Simulation summary

Formula	Space group	System	Functional	Remark	Mean electron effective mass [electron masses]
Ca4Zr4S7O5	P1	-	r²SCAN	-	2.09
orthorhombic vanadium niobium oxide (V3NbO10)	Amm2	-	SCAN	-	1.48
monoclinic Bi2Sb2Se3S3	Pm	-	r2SCAN+D3(BJ)	-	0.22
Hf3SnSi2Ge2O16	Pmm2	-	vdW-DF-cx	-	0.37
rhombohedral cadmium indium aluminum oxide (CdInAlO4)	R3m	-	GGA-PBEsol	-	0.22
rhombohedral gallium bismuth aluminum oxide (Ga3Bi3Al2O12)	R3	-	GGA-PBEsol	-	1.75
rhombohedral bismuth indium selenide (BiInSe3)	R3m	nanosheet, 3-layer slab	LDA	-	0.33
monoclinic ordered Sn0.5Si0.5O2	Pc	-	GGA-PBE	-	0.77
tetragonal calcium titanium tin oxide (Ca2TiSnO6)	P4/mmm	-	GGA-PBEsol	doubtful	1.74
monoclinic WMo3SeSTe6	Pm	-	SCAN	doubtful	0.51
tetragonal Ge2CO2	I-4m2	nanosheet, 3-layer slab	SCAN	-	0.30
monoclinic magnesium zinc tin oxide (Mg3ZnSn2O8)	Pm	-	GGA-PBE	-	0.27